compound; space group; system; theory; computed direct band gap [eV]
monoclinic SiGe; No. 15; (001) slab, 5.6 Å thick hydrogen-passivated film; HSE06@PBE; 2.837